DFT results

BEEF-vdW on rev-vdW-DF2 geometries gives an ordered monolayer of the alcohol C18H38O (R-OH → RO* + ½ H2, R = octadecyl) on clean tungsten (110) surface (packing density 4.72 molecules/nm², 1 per supercell) (remark: this kind of calculation missed its lab check; such changes were mostly too negative) an overlayer-induced change in work function ΔW of -2.32 eV.
DFT-LDA gives Hf0.5Zr0.5O2:(Al,F) in the polar Pca2₁ phase, 3.12% cation-site Al and 1.56% anion-site F (stress-free, one Zr16Hf15AlO63F SQS, monodomain, 1 = long axis, 3 = polarization direction with fluorite as the nonpolar reference) (remark: not checked against measurements) a piezoelectric coefficient e33 of -1.62 C/m2, a piezoelectric coefficient e31 of -1.42 C/m2, a piezoelectric coefficient e32 of -1.59 C/m2, a piezoelectric coefficient e15 of -0.23 C/m2 and a piezoelectric coefficient e24 of 0.71 C/m2.
transition-state theory on optB88-vdW//r2SCAN+rVV10 gives the reaction MoCl5 → MoCl4* + Cl* at a full inhibitor layer of hexanethiol (bound by HexSH → C6H13S* + ½ H2; 5.6 per nm²), less one molecule per cell, on TiN (100), bare (A = 1.78 nm², P = 10 Pa) (remark: not checked against measurements; from a constrained structure, not a true saddle; other bonds change too; the inhibitors move aside, over an unknown barrier; the top may be a constrained point on the way into the layer; with estimated vibrations) a log kb (base 10, backward reaction, s⁻¹) at 400 °C of -6.4.
ωB97X-D3(BJ) predicts that the gas-phase reaction SiH2I2 + CH3OH → SiH2IOCH3 + HI has a 298 K reaction entropy at 1 bar of -6.5 J/(mol K) and a zero-point energy correction to the reaction enthalpy of -10.1 kJ mol⁻¹.
transition-state theory on ωB97M-V//r2SCAN+rVV10 predicts that the reaction N-H* + HfI4 → N-HfI3* + HI on a-Si3N4 slab terminated by NH2 (4.3 nm⁻²) and NH (4.3 nm⁻²) (A = 1.16 nm², P = 10 Pa) (remark: r2SCAN+rVV10 missed its lab check on sticking probabilities; includes a surface proton's move; its edge-sharing tetrahedra may be unusually reactive; one patch of a glass that a learned potential made; the slab has a lower form) has an Arrhenius activation energy for reaction from the adsorbed state (250 °C) of 1.00 eV and a log10 of the surface reaction rate constant relative to the adsorbed state, k in s⁻¹, T = 250 °C of 2.1.
r2SCAN on r2SCAN+rVV10 geometries predicts that an O atom (bonded to O, and to O of the surface) of intact adsorbed O3 on amorphous InGaZnO4 with 6.9 OH per nm² (coverage 0.86 per nm²) (remark: one small patch, and a learned potential made the glass; the surface is metastable, as it has a lower form; a bond of the surface opens; less sure, as electrons probably drifted into a level that the hole pulls down) has a net Bader charge of the core-ionized oxygen atom, core-hole charge included of 0.01 e and an increase in the adsorbate's Bader electron population with the core hole (an overestimate of the charge transfer) of 0.58.
HSE06 hybrid DFT gives O vacancy near the amorphous Al2O3/amorphous In3GaZn2O8 interface (a-Al2O3 side, 4.2 Å from interface 2, site with 3 Al nearest neighbors, Fermi level at the valence band maximum of a-In3GaZn2O8, O2 molecule reference) (remark: one site in one model; not converged with the cell's size; an unsure charge correction; a lower structure may be missing; not checked against measurements) a ΔHf (q = +2) of -1.50 eV.
r2SCAN meta-GGA predicts that N at the Σ9 (221)[1-10] symmetric tilt grain boundary in fcc Cu (interstitial, 1.3 solute atoms per nm²) has a min. N-Cu interatomic distance, d_min of 1.98 Å, a net Bader charge of the N solute atom of -1.20 e and a change in grain boundary normal expansion with respect to the clean boundary of 0.05 Å.
B3LYP-D4/C-PCM gives the first transition state in the aqueous cleavage of the Si-O bond of Si(OH)3-OSi(OH)3 (a cluster model of SiO2) by HF with acetic acid (3 further explicit waters, etchant at 1 mol/L, its parts already together, associative path; at this point: Si-F forms) a length of the Si–O bond to the leaving group of 1.634 Å, a magnitude of the imaginary vibrational frequency of 195 cm⁻¹, a length of the forming Si–F bond of 2.269 Å and an entering group–reaction centre–leaving group angle of 85 °.
detailed balance with unit sticking on rev-vdW-DF2 predicts that CH3 on the mixed aluminum/scandium-terminated Al3Sc (111) surface (remark: this method missed its lab check on binding energies) has a log10 of the desorption rate constant in s⁻¹ at 200 °C of -5.7, a log10 of the desorption rate constant in s⁻¹ at 300 °C of -1.9 and a log10 of the desorption rate constant in s⁻¹ at 400 °C of 0.8.
r2SCAN+rVV10 gives W(NtBu)2(NMe2)2 adsorbed on bare NiSi(010), in the setting Pnma, whose b is the shortest axis (non-dissociative adsorption, θ = 0.44 nm⁻²) (remark: partly dissociated, with a bond stretched by over 18%; the thin slab distorts; the surface is metastable, as it has a lower form) a shortest bond from adsorbate W to surface Ni of 2.53 Å, a shortest bond from adsorbate N to surface Si of 1.79 Å, a largest W-N bond length change upon adsorption of 0.374 Å, a largest C-N bond length change upon adsorption of 0.082 Å and a largest C-H bond length change upon adsorption of 0.011 Å.
HSE06 on r2SCAN geometries predicts that a Ga atom (bonded to 4 O; 3.25 Å from the defect) at an O vacancy holding one H (charge -1; as H on metal; the missing O was bonded to 1 Ga and 2 Zn; nearest metals Zn at 1.6 Å, Ga at 1.6 Å, Zn at 2.2 Å, Zn at 2.6 Å and In at 3.3 Å) in amorphous In-Ga-Zn oxide (In:Ga:Zn = 2:1:1) (remark: such values missed their lab check; a learned potential made the glass; the structure isn't a minimum in HSE06; it may ionize in a larger cell; metals trap two of the electrons, and in HSE06 such forms are almost never as stable as charge +1; the sign means little, as η is near 1) has a gallium-71 quadrupolar coupling C_Q of 10.3 MHz.
r2SCAN+rVV10 predicts that the reaction SiH3(g) + H* → SiH4(g) (abstraction by a radical) at a surface Ge atom next to Si on hydrogen-terminated Si(001)-2×1 surface (surface cell area 2.36 nm²) has a ZPE contribution to the overall reaction energy, with reactants and products both at infinite separation of 0.07 eV.
a collision-limit estimate on PBE0-D3(BJ) predicts that the gas-phase reaction InBr3(OMe2) → InBr3 + Me2O (remark: not checked against measurements) has a log10 of an upper bound on the high-pressure rate constant in s⁻¹ at 200 °C of 8.4, a log10 of an upper bound on the high-pressure rate constant in s⁻¹ at 300 °C of 10.1 and a log10 of an upper bound on the high-pressure rate constant in s⁻¹ at 400 °C of 11.2.
r2SCAN meta-GGA gives the 11 O atoms (those within 4 Å of the defect) at interstitial H (charge -1; as H on metal; nearest metals In at 1.8 Å, In at 2.0 Å, Ga at 2.8 Å, In at 3.0 Å and In at 3.6 Å) in amorphous In-Ga mixed oxide with a molar In-to-Ga ratio of 1:2 (remark: not checked against measurements; a learned potential made the glass; usually not the lowest form at this charge; includes a lasting rearrangement of the glass; without the cell's charged background, about 0.2 eV higher per unit of positive charge) a mean initial-state O 1s core-level shift (CLS) in binding energy vs. the same atoms without the defect of -0.17 eV.
optB88-vdW//rev-vdW-DF2 predicts that atomic N coadsorbed with 9.8 preadsorbed CH per nm² on Ru(0001) (1.02 nm² surface supercell) (remark: the same calculation in rev-vdW-DF2 missed its lab check on clean surfaces) has a formation energy relative to NH3(g) and H2(g) of 0.37 eV and a shift in adsorption energy vs. the clean surface (positive if weaker) of 0.74 eV.